Relaxed structures from a DFT study of interstitial C near the interface of amorphous HfO2 on amorphous InGaZn4O7

They can include metastable forms and reference structures, such as a clean host or a free molecule. Learned potentials proposed many of the starting structures, and made any amorphous part.

A periodic cell (CGa22Hf80In22O314Zn88, charge +2), relaxed in HSE06:
527
Lattice="11 11 0 -11 11 0 0 0 26.5684" pbc="T T T"
O -6.6 8.613 0.106
O 4.36 8.608 0.177
O -0.041 7.126 0.537
O -0.014 18.049 0.538
O 2.973 17.485 0.615
O 2.92 6.482 0.669
In 1.488 2.595 0.905
O -4.215 8.939 0.88
O 6.723 8.905 0.945
O -1.281 9.484 0.855
In 1.446 13.504 0.875
O -1.378 20.257 0.957
Zn -3.631 7.077 1.087
Zn 0.161 10.776 1.058
Zn -3.667 18.06 1.125
O -9.18 10.068 1.196
Zn -0.023 21.66 1.189
O -4.834 5.546 1.312
Zn -8.169 8.419 1.336
O -4.852 16.514 1.311
Zn -5.083 12.762 1.425
Zn 5.941 12.758 1.433
O 1.232 4.535 1.462
Zn 2.834 8.353 1.507
O 1.873 9.97 1.471
O -5.86 10.954 1.47
O 5.16 10.963 1.522
O 1.335 15.472 1.482
In 7.964 10.423 1.597
In -3.012 10.473 1.571
Zn 4.412 17.046 1.949
O -0.073 1.635 2.049
Zn 4.419 6.019 1.988
O -0.14 12.566 2.028
Zn -7.703 11.084 2.103
Zn -0.827 7.902 2.184
Zn 3.321 11.068 2.18
O 7.868 12.378 2.25
Zn -0.854 18.736 2.207
O -3.178 12.393 2.287
Zn -5.477 9.133 2.453
Zn 5.505 9.128 2.549
O -8.359 12.881 2.475
O 2.62 12.862 2.489
O 5.387 14.213 2.542
O -5.607 14.197 2.574
O -2.126 4.101 2.691
Zn -4.106 4.363 2.709
O -2.118 15.091 2.704
Zn -4.099 15.346 2.709
Ga -1.691 2.349 2.779
O -2.567 7.227 2.77
O -6.837 7.847 2.815
Ga -1.706 13.333 2.781
O -2.613 18.164 2.821
O 4.204 7.784 2.902
Zn 1.477 5.187 3.223
Zn 1.479 16.174 3.232
O 3.457 5.403 3.619
O -3.984 9.926 3.551
O 7.038 9.928 3.587
O 3.467 16.438 3.605
O 0.106 6.507 3.659
Zn 0.988 12.849 3.74
In 3.744 14.219 3.725
O 0.1 17.499 3.665
Zn 0.997 1.856 3.757
In -7.248 14.211 3.755
O -0.75 9.167 3.91
O -0.75 20.173 3.921
O -7.067 10.592 3.963
O 3.989 10.557 4.02
In -1.967 5.692 4.124
In -1.987 16.651 4.171
O 1.732 3.541 4.435
Zn 8.212 8.636 4.431
Zn -2.801 8.664 4.422
Zn -5.255 11.198 4.382
Zn 5.779 11.216 4.414
O 1.739 14.538 4.44
O -1.053 1.867 4.512
O -1.03 12.867 4.511
O -3.925 4.875 4.619
Ga 3.598 7.022 4.644
O 2.175 8.345 4.594
O -3.94 15.855 4.632
Ga 3.623 18.087 4.554
O 2.169 19.359 4.583
Zn -0.856 10.93 4.737
Ga 0.387 7.95 4.779
Zn 10.121 10.934 4.755
Ga 0.383 18.952 4.784
O -5.989 13.062 5.044
O 5.022 13.081 5.03
O -9.734 11.31 5.106
O 1.279 11.297 5.103
Ga -8.273 10.039 5.171
Ga 2.734 10.018 5.183
Zn -4.633 14.341 5.522
Zn 6.367 14.369 5.517
O -2.728 7.181 5.662
O -5.948 7.413 5.652
O 5.047 7.386 5.713
O -2.731 18.169 5.688
Zn 1.045 4.685 5.919
O -0.957 4.957 5.856
Zn 1.047 15.673 5.934
O -0.959 15.941 5.882
Zn -1.436 3.062 6.109
Zn -4.492 6.152 6.075
O -2.108 10.402 6.111
O 8.887 10.412 6.138
Zn -1.426 14.039 6.124
Zn -4.491 17.132 6.099
O 2.394 6.091 6.259
O 2.355 17.082 6.297
O -4.993 10.847 6.367
O 6.005 10.857 6.395
O 0.076 7.925 6.58
O 0.063 18.927 6.582
Ga 1.184 1.346 6.669
Ga 1.191 12.337 6.66
O -3.227 13.409 6.742
O 7.767 13.425 6.747
Zn -5.647 8.981 6.754
Zn 5.361 8.981 6.768
Zn -6.327 12.301 6.781
Zn 4.672 12.324 6.771
O 0.464 2.993 6.927
O -7.693 9.524 6.874
O 3.294 9.492 6.894
Ga -3.32 11.498 6.94
O 0.472 13.982 6.936
O -5.644 15.508 6.903
O 5.359 15.529 6.898
Ga 7.68 11.515 6.96
In -1.545 6.564 7.323
In -1.546 17.562 7.342
Zn -0.818 9.562 7.371
O -8.148 12.133 7.414
O 2.858 12.119 7.406
Zn -0.821 20.563 7.381
Zn 3.707 5.3 7.505
Zn 3.697 16.301 7.496
Zn 1.991 7.667 7.558
Zn 1.963 18.632 7.573
O 0.113 0.291 7.726
O 0.106 11.293 7.717
O -3.365 5.528 7.994
O -3.371 16.525 8.007
O -4.662 8.339 8.353
O 6.344 8.347 8.375
In -4.424 14.667 8.441
In 6.576 14.675 8.437
Ga -8.332 10.455 8.473
Ga 2.669 10.459 8.48
O -5.756 13.026 8.508
O 5.241 13.036 8.506
Zn 0.641 3.889 8.728
O -0.322 5.573 8.732
O -1.613 8.387 8.749
O -3.308 11.256 8.748
Zn 0.645 14.892 8.734
O -0.319 16.578 8.746
O 1.458 9.095 8.844
O 7.696 11.268 8.765
O -1.611 19.386 8.762
O 1.465 20.082 8.839
O 2.61 4.151 8.9
O 3.486 6.899 8.861
O 2.611 15.151 8.914
O 3.492 17.895 8.861
Zn -7.677 13.357 9.216
Zn 3.323 13.359 9.22
Ga 0.252 11.923 9.449
Ga 0.255 0.918 9.459
Zn -6.366 8.354 9.466
Zn 4.635 8.356 9.478
In -4.253 6.467 9.611
O -6.803 10.25 9.599
O 4.195 10.254 9.606
Zn -5.254 11.535 9.617
Zn 5.742 11.543 9.617
In -4.257 17.464 9.627
O -0.294 2.589 9.827
In -3.296 9.346 9.799
In 7.702 9.349 9.813
O -8.945 11.768 9.836
O 2.052 11.78 9.833
O -0.306 13.592 9.821
O -5.65 15.905 10.035
O 5.358 15.911 10.039
In -0.07 8.941 10.287
In -0.065 19.936 10.289
O -0.881 10.875 10.385
O 10.127 10.865 10.393
Zn -2.739 12.361 10.431
Zn 8.251 12.363 10.441
O -3.63 14.13 10.41
O 7.366 14.133 10.41
In 3.302 5.512 10.453
Ga -0.721 5.928 10.463
In 3.311 16.517 10.46
Ga -0.726 16.928 10.477
O -2.567 6.125 10.881
O -4.926 8.002 10.854
O 6.059 7.989 10.871
O -2.572 17.123 10.895
O -6.925 13.093 11.045
O 0.52 7.134 11.069
O -4.085 10.988 11.092
O 6.902 10.988 11.098
O 4.077 13.097 11.05
O 0.514 18.135 11.085
Zn -5.428 14.353 11.363
Zn 5.571 14.36 11.369
O -2.065 8.871 11.485
In -7.664 10.99 11.534
In 3.335 10.992 11.537
O -2.075 19.87 11.497
Zn -2.57 4.276 11.634
Zn -2.576 15.274 11.649
O -0.573 4.565 11.717
O -0.575 15.564 11.726
Zn -0.223 2.637 11.783
Zn -0.23 13.635 11.776
O -9.395 9.827 11.948
O 1.602 9.824 11.938
O 2.303 4.605 12.076
O 3.706 6.914 12.076
O 2.312 15.621 12.092
O 3.711 17.939 12.053
Zn 2.053 7.971 12.163
Zn -1.581 10.626 12.234
Zn 9.427 10.622 12.24
Zn 2.056 18.975 12.169
O -1.915 12.61 12.293
O 9.088 12.606 12.288
Zn -8.241 13.68 12.415
Zn 2.752 13.686 12.406
Zn -2.698 7.392 12.542
Ga -5.83 7.964 12.554
Ga 5.162 7.954 12.577
O -6.285 9.75 12.59
O 4.707 9.742 12.59
Zn -2.707 18.393 12.559
Zn -4.625 10.793 12.938
Zn 6.367 10.787 12.944
O 1.028 1.855 12.999
O 1.026 12.854 12.984
Zn 0.558 5.464 13.074
Zn 0.565 16.464 13.077
O -5.848 15.017 13.164
O 5.15 15.022 13.177
O -4.464 7.045 13.419
O 6.53 7.031 13.437
O -7.271 11.956 13.459
O 3.727 11.95 13.462
O -2.811 4.111 13.563
Zn 3.501 5.137 13.592
O -2.814 15.114 13.579
Zn 3.488 16.114 13.641
Zn -9.951 10.884 13.701
Zn 1.047 10.882 13.69
O 1.385 7.141 13.774
O -4.447 12.622 13.782
O 6.544 12.622 13.784
Ga 8.268 13.281 13.848
O 1.395 18.142 13.783
O -1.451 6.673 13.885
O -0.799 9.993 13.876
Ga -2.722 13.283 13.86
O -1.455 17.681 13.901
O -0.794 20.989 13.884
Zn -4.5 5.1 13.967
Zn -4.512 16.085 14.001
Zn -0.26 8.141 14.323
O -3.835 9.603 14.287
O 7.16 9.595 14.292
Zn -0.251 19.139 14.33
O 2.973 3.22 14.427
O 2.961 14.213 14.414
Zn -6.928 10.276 14.609
Zn 4.07 10.272 14.609
O -0.058 4.288 14.654
O -6.494 8.224 14.741
O 4.508 8.222 14.736
Hf -6.177 13.245 14.672
Hf 4.811 13.24 14.679
O -0.062 15.292 14.652
O 2.177 9.744 14.9
O -8.822 9.756 14.918
Hf 1.151 2.716 14.998
Hf 1.139 13.711 14.989
O -1.694 12.547 15.19
O 9.292 12.534 15.175
Hf -1.712 5.28 15.353
O 3.122 5.781 15.405
Hf 2.566 7.732 15.417
Hf -2.26 10.347 15.368
Hf 8.736 10.337 15.369
Hf -1.714 16.278 15.362
Hf 2.572 18.734 15.425
Hf -4.493 7.86 15.513
Hf 6.494 7.853 15.53
O 3.1 16.775 15.454
O -3.728 5.909 15.607
O -10.034 11.893 15.633
O 0.974 11.88 15.605
O -3.728 16.912 15.633
O -6.225 11.709 16.023
O 4.776 11.698 16.024
O -5.849 14.794 16.017
O 5.105 14.778 16.043
O -2.525 8.361 16.103
O -2.539 19.366 16.126
O -2.791 3.784 16.242
O 0.634 7.96 16.156
O 0.637 18.969 16.169
O -2.789 14.786 16.261
O -3.465 11.483 16.544
O -0.758 10.02 16.618
O 7.542 11.465 16.558
O -0.76 21.021 16.626
O 1.847 3.338 16.834
O 1.833 14.33 16.822
Hf -9.703 10.294 16.875
Hf 1.302 10.296 16.861
O -5.613 6.567 17.011
O 5.368 6.563 17.027
O -5.12 9.11 17.004
O 5.858 9.099 17.015
Hf 3.415 4.646 17.064
Hf 3.398 15.636 17.12
O -1.179 6.042 17.152
O -8.11 8.767 17.209
O 2.884 8.777 17.195
Hf -2.263 13.077 17.228
Hf 8.749 13.074 17.199
O -1.181 17.045 17.158
Hf -4.405 4.718 17.356
Hf -0.918 8.061 17.447
Hf -4.399 15.725 17.38
Hf -0.928 19.062 17.451
Hf -5.147 11.076 17.658
Hf 5.851 11.054 17.657
O -0.748 3.509 18.061
O -9.066 11.704 18.105
O 1.95 11.706 18.08
O -0.743 14.514 18.083
Hf -6.518 7.933 18.172
Hf 4.44 7.925 18.194
O -0.859 1.041 18.317
O 2.963 6.202 18.272
O -0.836 12.045 18.296
O 7.25 13.834 18.31
O -3.738 13.879 18.348
O 2.997 17.217 18.334
Hf 0.917 2.318 18.527
Hf 0.922 13.309 18.518
O -6.123 15.238 18.476
O 4.899 15.252 18.504
O 0.305 9.42 18.646
O -3.331 5.801 18.743
O 0.288 20.417 18.671
O -3.318 16.831 18.782
O -2.259 8.678 18.907
O -2.244 19.665 18.943
O -6.264 9.882 18.958
O 4.728 9.879 18.972
O 7.498 11.241 19.017
O -3.49 11.294 18.999
Hf -1.473 5.079 19.177
O -5.899 12.488 19.216
O 5.118 12.483 19.231
O 2.342 14.783 19.233
Hf -1.444 16.083 19.202
O 2.305 3.775 19.282
O 0.353 6.901 19.385
O 0.354 17.872 19.382
Hf -1.62 10.608 19.556
Hf 9.377 10.605 19.57
O -5.358 7.432 19.822
O 5.654 7.421 19.81
Hf 1.886 5.682 20.064
Hf -6.81 14.224 20.078
Hf 4.202 14.225 20.092
Hf 1.88 16.671 20.081
Hf -3.334 7.693 20.275
Hf 1.08 8.757 20.343
Hf 7.199 12.949 20.263
Hf -3.795 12.97 20.307
Hf -3.33 18.629 20.263
O -2.387 3.62 20.382
O -2.361 14.638 20.422
Hf 1.056 19.733 20.368
O 0.603 1.986 20.535
O 2.831 7.623 20.502
Hf -6.649 10.954 20.548
O 0.646 12.992 20.53
O -8.61 10.266 20.572
O 2.412 10.312 20.561
Hf 4.37 10.966 20.56
O 2.763 18.561 20.644
O -0.071 4.671 20.723
O -0.046 15.652 20.737
O -2.007 12.118 20.838
O -1.993 6.413 20.886
O 8.966 12.102 20.862
O -1.962 17.401 20.913
O 3.66 5.113 21.09
O -0.105 10.334 21.054
O -5.1 14.397 21.113
O 5.926 14.371 21.138
O -0.129 21.325 21.115
O -7.692 12.633 21.152
O 3.349 12.66 21.199
O 3.614 15.994 21.186
O -2.635 9.513 21.284
O 8.343 9.477 21.336
O -4.842 11.496 21.419
O 6.189 11.486 21.434
Hf -1.027 2.718 21.579
Hf 4.691 7.399 21.606
Hf -0.979 13.714 21.575
Hf -6.292 7.379 21.651
Hf -9.43 11.681 21.809
Hf 1.596 11.693 21.83
O -6.286 9.43 21.892
O 4.741 9.433 21.898
O -4.276 7.982 22.143
O -0.056 8.007 22.079
O -0.03 18.976 22.1
O 1.461 6.018 22.246
O 6.709 7.888 22.152
O 1.425 16.921 22.307
Hf -0.699 5.913 22.36
Hf -0.75 16.858 22.444
O -5.207 5.869 22.621
O 5.564 5.811 22.683
Hf -4.404 10.032 22.708
Hf 6.631 9.98 22.679
O -3.134 13.484 22.685
Hf -1.126 9.872 22.831
O 7.941 13.532 22.764
O -0.142 12.149 22.941
Hf -4.352 15.062 22.941
Hf 6.595 15.063 22.944
Hf -1.157 20.775 22.869
O -0.078 1.348 22.983
O 2.112 3.49 22.966
O 1.701 9.723 23.009
O 1.784 14.292 23.033
Hf 3.377 4.953 23.124
O -9.332 9.727 23.055
Hf 3.019 15.705 23.137
O -0.586 3.96 23.197
O -0.712 14.934 23.214
O 3.552 7.235 23.336
O -2.785 16.513 23.333
O 3.591 18.227 23.345
O -2.669 5.492 23.375
Hf 1.519 7.726 23.462
Hf 1.56 18.672 23.464
O -2.72 10.879 23.563
O 8.297 10.897 23.581
O -6.234 14.493 23.684
O 4.697 14.494 23.663
O -2.18 8.293 23.808
O 2.346 12.012 23.8
O -8.639 12.053 23.759
O -2.191 19.255 23.824
Hf -3.868 7.069 24.067
Hf -3.919 18.05 24.126
Hf 0.865 2.756 24.247
O -5.259 11.563 24.221
O 5.772 11.614 24.195
O -0.023 6.704 24.484
O -4.962 8.845 24.489
O 6.047 8.876 24.494
Hf 0.581 13.43 24.494
O -0.025 17.699 24.47
O -0.175 9.632 24.703
Hf 7.567 12.443 24.668
Hf -3.226 12.494 24.669
Hf -6.886 12.88 24.815
O 2.487 16.682 24.847
O -0.226 20.659 24.782
Zn -1.796 4.361 24.853
O 2.502 5.643 24.878
Hf 4.05 12.908 24.866
Zn -1.802 15.082 24.946
Hf -9.149 10.409 24.979
Hf 1.863 10.424 25.002
O -3.727 14.608 24.972
O 7.41 14.552 25.035
O -1.426 13.048 25.105
O -5.364 6.072 25.229
O 5.56 6.111 25.263
O 2.171 8.403 25.274
O 2.192 19.416 25.254
Hf -7.039 7.146 25.446
O -1.446 1.585 25.527
Hf 3.881 7.172 25.514
Hf -1.151 8.103 25.639
O 2.463 2.849 25.687
O -0.017 4.058 25.701
O -7.339 11.015 25.695
O 3.704 11.021 25.715
O 2.461 13.893 25.665
Hf -1.15 19.04 25.677
O 0.631 1.092 25.771
O 0.037 15.049 25.757
O -2.769 6.917 25.882
O -2.81 17.931 25.911
Hf -5.429 10.17 26.04
C -0.648 0.848 26.139
Hf 5.544 10.125 26.101
O 0.843 11.87 26.051
Zn -5.061 15.377 26.249
O -3.699 11.346 26.303
O 7.265 11.278 26.316
O -5.795 13.546 26.327
O 5.299 13.536 26.285
Zn 6.022 15.384 26.263
Hf 1.087 5.665 26.374
Hf 1.143 16.602 26.402
